a-Si:H supercell of composition H$_{12}$Si$_{108}$ (hydrogen atomic fraction 10%), reaction Si-H + H2S → Si-SH + H2 of one molecule with one Si-H bond, at one typical 1.49 Å bond, attacked Si bonded to 2 H and 2 Si, leaving H bonded to 1 Si
functional: PBE0-D3(BJ) on r2SCAN+rVV10 geometries
remark: barely checked against measurements; a learned potential made the glass; probably about 0.2 eV too low, to judge by coupled cluster on molecules
energy barrier relative to the most stable pre-reaction complex at the bond: 1.53 eV

α-quartz SiO2(10-10) with 7.6 vicinal silanols per nm², reaction O-H* + Si2Cl6 → O-Si(SiCl3)Cl2* + HCl (first ligand exchange; SiCl3 = trichlorosilyl), simulation cell of area 1.31 nm²
functional: r2SCAN+rVV10
remark: this method missed its lab check on barriers
activation energy E$_{a}$ measured from the adsorbed state: 0.67 eV
barrier height measured from the separated reactants: 0.07 eV
backward activation energy from the adsorbed product complex: 0.49 eV
largest energy rise from any state to any later state along the reaction coordinate, including product desorption: 0.67 eV

clean Si(111)-(2×2) with adatoms, reaction Si3H8(g) → Si3H7* + H* (dissociative adsorption; Si3H7 goes to the Si rest atom and H to the Si adatom) at an adatom and the nearest rest atom (bare Si and bare Si), surface supercell of 1.54 nm²
functional: rev-vdW-DF2//r2SCAN+rVV10
remark: r2SCAN+rVV10 missed its lab check on barriers; a lower path may exist
E$_{a}$ from the adsorbed state: 0.64 eV
E$_{TS}$ − E(separated reactants): 0.13 eV
reverse activation barrier E$_{a}$(rev): 2.18 eV
overall energy barrier (largest rise from any state to a later one): 0.64 eV

α-Al$_{2}$O$_{3}$(0001) bearing 15.3 bridging OH per nm² (hydroxylated), reaction O-H* + SiH2(NMe2)2 → O-SiH2(NMe2)* + HNMe2 (first ligand exchange), simulation cell of area 1.37 nm²
functional: HSE06-D3(BJ)//r2SCAN+rVV10
remark: r2SCAN+rVV10 missed its lab check on barriers
activation energy E$_{a}$ measured from the adsorbed state: 0.59 eV
barrier height measured from the separated reactants: -0.16 eV
backward activation energy from the adsorbed product complex: 1.24 eV
largest energy rise from any state to any later state along the reaction coordinate, including product desorption: 0.68 eV

β-Si$_{3}$N$_{4}$ (0001) slab with 6.0 surface NH$_{2}$ and 6.0 surface NH per square nanometer, etch step (*N)2SiF2 + HF(g) + NH3(g) → (*N)SiF3 + *NH + NH3(g) (HF breaking the Si-N back bond, with NH3 as the proton's relay; once the site has reacted with 1 HF; the site also has a dative bond to *NH2), cell area 1.50 nm²
functional: RPBE//r2SCAN+rVV10
remark: r2SCAN+rVV10 missed its lab check on barriers
E$_{a}$ from the adsorbed state: 2.02 eV
E$_{TS}$ − E$_{separated}$ reactants: 1.22 eV
backward barrier from the adsorbed product state: 0.93 eV

InGaZnO$_{4}$ (amorphous), reaction Zn-O + NH3 → Zn-NH2 + H-O of one molecule with one Zn-O bond, at one 1.97 Å bond picked for a low transition state, with the attacked Zn bonded to 5 O, and the leaving O to 2 Zn, 1 Ga and 1 In at angles of 91°, 104° and 148° to the bond
functional: rev-vdW-DF2 on r2SCAN+rVV10 geometries
remark: barely checked against measurements; a learned potential made the glass; other bonds change too; probably about 0.2 eV too low, to judge by coupled cluster on molecules; the search is unsure in glasses with a metal; includes the molecule's move from another atom, where it may react more easily; the attacked bond doesn't fully break; a higher saddle may lie on the way
energy barrier relative to the most stable pre-reaction complex at the bond: 0.77 eV

α-AlF$_{3}$(01$\bar{1}$2) at its sixfold-coordinated site, ligand transfer F* + Sn(acac)2 → acac* + SnF(acac), which hands acac to a top Al atom (originally bonded to 6 F), cell area 1.92 nm²
functional: RPBE//r2SCAN+rVV10
remark: r2SCAN+rVV10 missed its lab check on barriers; a lower path may exist; the saddle may be that of another motion
activation barrier from an intermediate: 1.19 eV
E$_{TS}$ − E$_{separated}$ reactants: 0.46 eV
backward barrier from the adsorbed product state: 2.08 eV

(001) surface of SnF$_{4}$, ligand transfer F* + Hhfac → hfac* + HF, which hands hfac to a top Sn atom (originally bonded to 6 F), cell area 1.65 nm²
functional: ωB97M-V//r2SCAN+rVV10
remark: r2SCAN+rVV10 missed its lab check on barriers; a higher saddle may lie on the way
E$_{a}$ from the adsorbed state: 0.54 eV
E$_{TS}$ − E$_{separated}$ reactants: -0.10 eV
backward barrier from the adsorbed product state: 0.01 eV